monoclinic MoNi2Rh2 [C2/m] by r2SCAN => ΔEf -0.08 eV atom⁻¹
rhombohedral Al12Mg16Sr [R3m] by r2SCAN => ΔEf -0.03 eV atom⁻¹